MACE-MPA-0 (machine-learned potential) run on InGaTe2 (R-3m), neutral In vacancy, 28-atom cell, from the pure elements finished: defect formation energy = 0.67 eV